Calculated properties

1. the gas-phase protolysis SiCl4 + CH3SH → SiCl3SCH3 + HCl: PW6B95-D3(BJ)//ωB97X-D3(BJ) reaction enthalpy ΔHr (298 K) 23.2 kJ mol⁻¹
2. the gas-phase protolysis InCl3 + (CH3)3CNH2 → In((CH3)3CNH)Cl2 + HCl: PW6B95-D3(BJ)//ωB97X-D3(BJ) reaction enthalpy ΔHr (298 K) 83.9 kJ mol⁻¹
3. gas-phase reaction Hf(CH3O)(MeCp)2(CH3) + SiH3OSiOSiH3 → Hf(Si(CH3)(OSiH3)2)(CH3O)(MeCp)2, second reactant: a molecular model of a twofold Si, which is a silylene; surface modeled: silica: r2SCAN-D4//ωB97X-D3(BJ) (remark: not checked against measurements) reaction enthalpy ΔHr (298 K) -193.4 kJ mol⁻¹
4. gas-phase protolysis TiCpCl3 + HCOOH → Ti(HCOO)Cl3 + CpH: CCSD(T)//ωB97X-D3(BJ) (remark: the same calculation in ωB97M-V missed its lab check on transition metals' reaction enthalpies) reaction enthalpy ΔHr (298 K) 54.9 kJ mol⁻¹